First-principles data

crystal; case; method; remark; result
aqueous [Ni(NH3)(OH)(H2O)4]⁺; octahedral, triplet; B3LYP-D4/C-PCM with no outer waters; -; "O–H bond length for the most positively charged H 0.971 Å; ZPE 389.1 kJ/mol; CN of Ni 6"
a-In-Zn-O (cation ratio In:Zn = 5:1); In atom (bonded to 6 O at 2.10 to 2.30 Å), quenched structure 1, no defects; r²SCAN with semicore states; "such values missed their lab check, which had only other elements; a learned potential made the glass"; C_Q(¹¹⁵In) -193 MHz
pseudomorphic Ti on O-terminated TiN(111) (1 ML O at the next N positions); -; DFT-PBEsol; "the same calculation in r2SCAN+rVV10 missed its lab check on wetting; an idealized termination"; "ΔE per atom for adding monolayer 1 from unstrained bulk metal (< 0 for wetting) 0.45 eV; differential formation energy per atom of monolayer 2 (reference: unstrained bulk metal) -0.39 eV; differential formation energy per atom of monolayer 3 (reference: unstrained bulk metal) 0.05 eV; Δγ for the first monolayer, bulk-metal reference 0.93 J/m^2; energy released per atom on forming the first monolayer from free gas-phase atoms (positive if exothermic) 5.38 eV"
freestanding (101)-oriented HfO2 thin film 5 cation layers thick, cut from the ferroelectric orthorhombic Pca2_1 phase; polar axis [001], no adsorbates; r²SCAN+rVV10; "not checked against measurements; it may have no barrier to the lower form; only metastable"; "effective CN in cation plane 1, counted from the surface toward which the polarization points 4.4; effective CN in cation plane 2, counted from the surface toward which the polarization points 6.1; effective CN in cation plane 3, counted from the surface toward which the polarization points 6.8; effective CN in cation plane 4, counted from the surface toward which the polarization points 6.5; effective CN in cation plane 5, counted from the surface toward which the polarization points 5.0"
amorphous Ga2O3; "Ga atom (neighbours O at 1.87, 1.91, 1.91 and 2.01 Å; H at 1.72 Å; nearest metal Ga at 2.86 Å; 1.72 Å from the defect) at an O vacancy holding one H (charge -1; as H on metal; the missing O was bonded to 3 Ga; nearest metals Ga at 1.8 Å, Ga at 1.9 Å, Ga at 2.4 Å, Ga at 3.3 Å and Ga at 3.6 Å)"; LAK ΔSCF on r²SCAN geometries; "not checked against measurements; a learned potential made the glass; metals trap two of the electrons, and in HSE06 such forms are almost never as stable as charge +1; without the cell's charged background, about 0.2 eV higher per unit of positive charge"; XPS chemical shift ΔEb of the Ga 2p level relative to its mean in the defect-free film 0.39 eV
Br2-adsorbed hydroxylated m-ZrO2 (-111) surface, 4.5 bridging OH groups/nm²; intact molecule, surface coverage 0.75 nm^-2; r²SCAN+rVV10; a bond of the surface opens; "adsorption-induced deformation energy of the surface 0.41 eV; adsorbate deformation energy 0.12 eV; interaction energy of adsorbate and substrate frozen in their adsorbed geometries -1.40 eV; nonlocal dispersion contribution to the adsorption energy -0.22 eV; adsorption-induced change in zero-point energy 0.02 eV; highest harmonic vibrational frequency of the adsorbate 251 cm⁻¹"
diamond cubic silicon; substitutional indium dopant neighboring fluorine at an interstitial site (In_Si–F_i), charge 0, atom: In with 1 F at 2.16 Å and 3 Si at 2.48 to 2.50 Å, part of the defect; r²SCAN ΔSCF; "such values missed their lab check, which had only other elements; one k-point can split like atoms by about 0.3 eV"; "In 3d core-level binding energy shift relative to substitutional In on the Si site in charge state -1 0.94 eV; In 3d initial-state CLS vs. In_Si (q = -1) 0.73 eV; core-hole screening contribution to the In 3d binding-energy shift with respect to substitutional In_Si with charge -1 0.21 eV"
gaseous PFCl; name: chlorofluorophosphorus; binary-encounter-Bethe (BEB) theory on Hartree-Fock orbitals with an ωB97M-V threshold; not checked against measurements; "maximum total ionisation cross section by electron impact 6.93 Å²; energy of the electron-impact ionisation cross-section maximum 77 eV"